DFT results

Compound	Space group	System	Functional	Energy of substitution [eV]
Co2HfSi2	I4/mmm, #139	Ge incorporated on the Co sublattice, substitution level 1/10	r2SCAN+rVV10	2.6
MgAs2	I4122, #98	Sc incorporated on the Mg sublattice, substitution level 1/8	PBEsol	-0.1
BaLa2PdO5	P4/mbm	In substituting for Pd, 1 in 4	r2SCAN	0.9
Ca4Ag3Ge	R-3m	Bi substituting for Ge, 1 in 4	PET-OMat-S (machine-learned potential)	-0.3